Task: estimate the PBEsol on r2SCAN+rVV10 geometries result for a freestanding ZrO2 membrane with (-111) faces and 6 cation layers, derived from the monoclinic P21/c polymorph (bare, doped with 1 N for O and 1 F for O per 44 Å² cell, dopants in the middle layers) (remark: not checked against measurements).
Answer: energy of solution of N from HF and NH3, releasing H2O 1.526 eV per N and magnitude of the doping-induced change in the vacuum-level step 0.10 eV

Q: What does PBEsol on r2SCAN+rVV10 geometries give for a free-standing (0001) film of 7 cation layers cut from α (corundum, R-3c) Al2O3 (indexed on a 4.8 × 4.8 × 13.0 Å cell, 2×2 cell, bare, doped with 2 N for O and 1 O vacancy per 78 Å² cell, dopants in the second cation layer) (remark: not checked against measurements; includes a move of the O vacancy to the surface)?
A: The dissolution energy of N from NH3 with formation of H2O is 3.410 eV per N and the vacuum-level step change ΔΔE_vac (doped minus undoped, dopant side minus opposite side) is 0.86 eV.